Formula & Space group & System & Functional & Remark & Result \\
\hline
gas-phase dissociative ionization e⁻ + Rh(EtCp)(cod) → Rh(cod)⁺ + EtCp + 2 e⁻ & - & cod: 1,5-cyclooctadiene & PBE0-D3(BJ)//ωB97X-D3(BJ) & not checked against measurements & 0 K thermochemical limit for the reaction 9.79 eV \\
hydroxylated monoclinic HfO2(-111), with 2.3 terminal OH and 2.3 bridging OH per nm² & - & band of the O-H stretch of hydrogen-bonded OH bonded to two Hf (one mode per cell) at the reacting site before the step OH* + aniline → NHPh* + H2O, 1.3 nm² cell & DFT-PBEsol & such values missed their lab check in r2SCAN+rVV10 & harmonic frequency 2687 cm^-1 \\
4H-silicon carbide & P6$_{3}$mc & v$_{\mathrm{C}}$-v$_{\mathrm{Si}}$ associate, 4H polytype, charge 0, spin 1, on the hexagonal site of Si and the quasi-cubic site of C, about Cs symmetry, nucleus: C with 4 Si at 1.88 to 1.91 Å, 2.97 Å from the atom with the most spin, mean of 2 alike & r2SCAN on HSE06 geometries & the ground state is unsure & atomic spin population (Voronoi partitioning) 0.029 electrons \\
periclase (magnesium oxide) & - & point defect C$_{\mathrm{O}}$, 1×10^20 uncharged defects per cm³, each with 2 unpaired electrons & PBEsol (partly with r2SCAN force constants) + T-matrix and Boltzmann transport & the same calculation in r2SCAN missed its lab check; leaves out scattering by the defect's spin or reorientation; the change in the bonds probably reaches beyond the atoms calculated & average rate of phonon scattering by defects at 2 THz 0.55 ns⁻¹; average rate of phonon scattering by defects at 3 THz 3.0 ns⁻¹; average rate of phonon scattering by defects at 4 THz 11 ns⁻¹; average rate of phonon scattering by defects at 6 THz 56 ns⁻¹; average rate of phonon scattering by defects at 8 THz 91 ns⁻¹; average rate of phonon scattering by defects at 12 THz 120 ns⁻¹ \\
gaseous TaCl2(NMe2) & - & name: dichloro(dimethylamido)tantalum & r2SCAN-D4//ωB97X-D3(BJ) & a ground state's spin is unsure & E$_{el}$(S = 1) − E$_{el}$(S = 0) 0.05 eV \\
Ca$_{2}$MgPd$_{2}$ & Immm & - & TASK & not checked against measurements & resistivity–mean free path product for transport along a, constant-λ approximation 12.7 ×10⁻¹⁶ Ω m²; ρ₀λ product along b (constant mean free path approximation) 13.2 ×10⁻¹⁶ Ω m²; (ρ₀λ)_c, constant mean free path 17.6 ×10⁻¹⁶ Ω m²; directionally averaged resistivity–mean free path product, constant-λ approximation 14.2 ×10⁻¹⁶ Ω m² \\
rock-salt MgO supercell with 5 of its 16 Mg atoms replaced by Be & - & stress-free, lowest-energy arrangement identified & HSE06 on r2SCAN+rVV10 geometries & not checked against measurements; the rock-salt cell is probably only metastable & energy with respect to 0.687 rock-salt MgO + 0.313 wurtzite BeO 316.2 meV per formula unit \\
gas-phase ion-pair formation e⁻ + GaMe(NH3) → Ga(NH3)⁺ + CH3⁻ + e⁻ & - & - & CCSD(T)//ωB97X-D3(BJ) & not checked against measurements & 0 K thermochemical limit for the reaction 7.56 eV \\
amorphous InGaZnO4 of low density (5.53 g/cm³) & - & Ga atom (bonded to 4 O; 3.70 Å from the defect) at interstitial H (charge -1; as H on metal; nearest metals Zn at 1.6 Å, Zn at 1.7 Å, Zn at 2.5 Å, Zn at 2.9 Å and Zn at 3.1 Å) & HSE06 on r2SCAN geometries & such values missed their lab check; a learned potential made the glass; usually not the lowest form at this charge; includes a lasting rearrangement of the glass; the sign means little, as η is near 1 & ⁷¹Ga NMR quadrupolar coupling parameter C_Q 7.6 MHz \\
bare Mo(110) surface relative to amorphous HfO$_{2}$ with 6.7 OH nm⁻² & - & initial uptake of tetrakis(dimethylamido)hafnium after the inhibitor butanal (100 Pa; a full layer wherever it stays), 10 Pa precursor partial pressure & transition-state theory on r2SCAN+rVV10 (no better than guessing on published processes) & this method missed its lab check on sticking probabilities; first steps on ideal surfaces, not a film's selectivity; one patch of a glass that a learned potential made; this approach missed its lab check on selectivity; uptake on HfO2 is rough; uptake on Mo(110) may be too high & log10 of the ratio of the uptake rate on Mo(110) to that on HfO$_{2}$ at 150 °C -37.4; log10 of the ratio of the uptake rate on Mo(110) to that on HfO$_{2}$ at 250 °C -32.2; log10 of the ratio of the uptake rate on Mo(110) to that on HfO$_{2}$ at 350 °C -28.6 \\
the reaction Al(MeCp)(CH3)* → Al(CH3)* + (MeCp)* on Al/Sc-terminated Al3Sc(111) & - & - & harmonic transition-state theory on r2SCAN+rVV10//rev-vdW-DF2 & the same calculation in rev-vdW-DF2 missed its lab check on barriers; the saddle has no imaginary mode on a rigid slab & base-10 logarithm of the forward reaction rate constant in s⁻¹ at 200 °C 12.0; base-10 logarithm of the forward reaction rate constant in s⁻¹ at 300 °C 12.2; base-10 logarithm of the forward reaction rate constant in s⁻¹ at 400 °C 12.3; base-10 logarithm of the per-site reverse rate constant in s⁻¹ at 300 °C and unit coverages 3.9 \\
gas-phase reaction ZrF(OH)3 → Zr(OH)3 + F & - & - & r2SCAN-D4//PBE0-D3(BJ) & not checked against measurements & bond dissociation enthalpy, ΔH_298 643.9 kJ/mol \\